First-principles data

With r2SCAN+rVV10, we obtain for wurtzite aluminum antimonide (space group P63mc) a mass per unit volume of 4.23 g/cm³ and an energy of cohesion of 3.50 eV/atom. Experimentally, AlSb (F-43m) has a density of 4.18 g/cm³ (solid at its melting point) and a cohesive energy of 652 kJ/mol (heats of formation).
With r2SCAN+rVV10, we obtain for MgBe8C3N2 (space group P-3m1) a mass per unit volume of 2.71 g/cm³, a decomposition energy (negative if stable) of 10 meV atom⁻¹ and an energy of cohesion of 5.32 eV/atom.
Calculations on PtAgC (space group P-3m1) with r²SCAN yield a mass per unit volume of 13.66 g/cm³, a decomposition energy (negative if stable) of 346 meV atom⁻¹, an energy of cohesion of 5.10 eV/atom and an electronic DOS g(EF) of 0.32 per eV per atom.
With r²SCAN, we obtain for KTmAgO2 (space group R3m) a mass per unit volume of 6.34 g/cm³, a decomposition energy (negative if stable) of 312 meV atom⁻¹ and an electronic DOS g(EF) of 0.09 per eV per atom.
Calculations on CaZrAs (space group Cmme) with r²SCAN yield a mass per unit volume of 4.55 g/cm³, an energy of cohesion of 4.20 eV/atom and an electronic DOS g(EF) of 0.349 per eV per atom.
Calculations on V5Mn2Zn3 (space group Pmma) with r²SCAN yield a mass per unit volume of 6.83 g/cm³, a decomposition energy (negative if stable) of 32 meV atom⁻¹, an energy of cohesion of 3.54 eV/atom and an electronic DOS g(EF) of 0.57 per eV per atom.
With r2SCAN+rVV10, we obtain for Sb2B3N3TeI (space group R32) a mass per unit volume of 4.46 g/cm³, a decomposition energy (negative if stable) of 31 meV atom⁻¹ and an energy of cohesion of 5.18 eV/atom.
Calculations on KBa2Be2(BC4O12)(CO3)2 (space group I-42d) with HSE yield a mass per unit volume of 3.06 g/cm³ and a decomposition energy (negative if stable) of 26 meV atom⁻¹.
Calculations on IrTaNbO7 (space group P21/c) with r2SCAN+rVV10 yield a mass per unit volume of 8.44 g/cm³, an energy of cohesion of 6.65 eV/atom and an electronic DOS g(EF) of 0.186 per eV per atom.
With r2SCAN+U, we obtain for Ca2NbVO6 (space group P21/c) a mass per unit volume of 4.57 g/cm³ and a decomposition energy (negative if stable) of -28 meV atom⁻¹.
Calculations on AlSnAsO4 (space group P21) with r2SCAN+rVV10 yield a mass per unit volume of 4.60 g/cm³, a decomposition energy (negative if stable) of 156 meV atom⁻¹, an energy of cohesion of 5.14 eV/atom and an electronic DOS g(EF) of 0.05 per eV per atom.
Calculations on W3Ni (space group P21/m) with r²SCAN yield a mass per unit volume of 17.43 g/cm³, a decomposition energy (negative if stable) of 47 meV atom⁻¹, an energy of cohesion of 7.12 eV/atom and an electronic DOS g(EF) of 0.46 per eV per atom.